[r²SCAN] GaZr5Sb3 (P6_3/mcm): zirconium 4d occupation number per atom = 3.3, mean energy of the filled zirconium 4d states measured from the Fermi level = -2.24 eV, gallium 4s occupation number per atom = 1.1, mean energy of the filled gallium 4s states measured from the Fermi level = -6.89 eV, gallium 4p occupation number per atom = 2.2, mean energy of the filled gallium 4p states measured from the Fermi level = -2.80 eV
[r²SCAN] Y5Ga3 (C2/m): total magnetic moment per atom = 0.05 μ_B/atom